Calculated properties

[r²SCAN+rVV10] ScAlTe3 [Ama2]: magnitude of e²qQ/h at the Al site = 2.39 MHz, maximum aluminum nuclear quadrupole resonance (NQR) frequency = 0.686 MHz
[DFT (r2SCAN)] Sr3MgPt8 [R3m]: hyperbolic spectral bandwidth Δ(ħω) = 0.00 eV, interband ε2 averaged over 800–2500 nm = 35
[DFT (r2SCAN)] CrMn6Co5 [Cmmm]: EFG Vzz (Cr) = -0.19 ×10²¹ V/m², quadrupole asymmetry parameter for chromium = 0.71, magnitude of e²qQ/h at the Cr site = 0.672 MHz, maximum chromium nuclear quadrupole resonance (NQR) frequency = 0.363 MHz
[r²SCAN+rVV10] AuIn5Se8 [C2]: formation energy = -0.58 eV atom⁻¹
[r²SCAN+rVV10] Ba2SrTe3 [P-3m1]: electron effective mass = 0.38 m_0
[r²SCAN+rVV10] RbTiSe3 [P-1]: electron effective mass = 1.60 m_0
[DFT (r2SCAN)] LaRhSe [P3m1]: Bader volume averaged over La sites = 20.8 Å3, Bader volume averaged over Rh sites = 21.5 Å3, Bader volume averaged over Se sites = 22.4 Å3
[r²SCAN+rVV10] SrNiBi2 [C2/m]: volume-normalized absorption cross section of a small nanosphere in water (400–700 nm) = 28 μm²/μm³, volume-normalized absorption cross section of a small nanosphere in water (700–1350 nm) = 4.9 μm²/μm³